HSE06 hybrid DFT run on RbBrCl2 in R-3m finished: electron effective mass = 0.98 m₀
HSE06 hybrid DFT run on CsSrH2F in P4/mmm finished: electron effective mass = 0.44 m₀
r²SCAN+D4 run on Cs3KAu2As2 in Pm finished: electron effective mass = 0.43 m₀
rSCAN run on Ga3AlAsSb2P in Pm (remark: doubtful) finished: electron effective mass = 0.17 m₀
r2SCAN meta-GGA run on Mg2BiAsP2 in P1 finished: electron effective mass = 0.18 m₀
DFT (PBEsol) run on Cu2ZnSiS2Se2 in C2 finished: electron effective mass = 0.14 m₀
DFT (PBEsol) run on Hf2TiGeC4 in P3m1 finished: electron effective mass = 0.48 m₀
LDA (VWN) run on RbLiCl2 in P4/nmm finished: electron effective mass = 0.42 m₀
r2SCAN meta-GGA run on Hg3Te2I2 in I213 finished: electron effective mass = 0.29 m₀
PBEsol+U run on BaNbBiO6 in P312 finished: electron effective mass = 0.49 m₀
DFT (PBEsol) run on Sr2MnZnO2S2 in Cm finished: electron effective mass = 1.28 m₀
HISS run on AgCuIn2S4 in I-42m finished: electron effective mass = 0.18 m₀
DFT (PBEsol) run on CdSnSiO5 in C2/c finished: electron effective mass = 0.31 m₀
rMGGAC run on MgCdHgSe3 in Imm2 finished: electron effective mass = 0.17 m₀
DFT-LDA run on Mg2BeZn3Te6 in P3m1 finished: electron effective mass = 0.11 m₀
PBEsol+D3(BJ) run on NaCuS in F-43m finished: electron effective mass = 0.09 m₀